tetragonal Cs2CeSe2I2 (space group I4/mmm, tetragonal) was studied in r2SCAN+rVV10, where its cell volume per atom equals 42.1 Å^3/atom.
Within r²SCAN, monoclinic KTa(AsO4)2 (space group C2/m, monoclinic) is found to have a cell volume per atom of 15.9 Å^3/atom.
Within r²SCAN, Ta2RuPt (space group I4/mmm) is found to have a cell volume per atom of 15.9 Å^3/atom.
ScWFe4 (space group F-43m) was studied in r²SCAN, where its cell volume per atom equals 13.5 Å^3/atom.